Calculated properties

La$_{2}$Si$_{3}$ (P$\bar{1}$) by r2SCAN → resistivity times mean free path along worst axis 53.7 ×10⁻¹⁶ Ω m²
Zn$_{12}$Au$_{7}$La$_{2}$ (P$\bar{3}$) by r2SCAN → resistivity times mean free path along worst axis 25.3 ×10⁻¹⁶ Ω m²